DFT results

formula, symmetry, method, remark, highest Γ-point phonon frequency [1/cm]
NiGe (nickel germanide), "P2_13, No. 198", MACE-MPA-0 (machine-learned potential), without LO-TO splitting, 215
Hf2SiPTe2, "P-4m2, No. 115", r2SCAN+D3(BJ), without LO-TO splitting, 379
CaCu2P, I-4m2, DFT-r2SCAN, without LO-TO splitting, 355
Mg3Ga, "Pm-3m, No. 221", DFT-PBEsol, without LO-TO splitting, 274
Mn2FeIn, F-43m, DFT-r2SCAN, not the ground state; doubtful; without LO-TO splitting, 212
wurtzite beryllium sulfide, "P6_3mc, No. 186", DFT-PBEsol, without LO-TO splitting, 610
ordered Ta1.5Nb0.5VC3, "P3m1, No. 156", DFT-PBEsol, without LO-TO splitting, 701
Cs3Au2Br, Immm, vdW-DF3-opt2, without LO-TO splitting, 83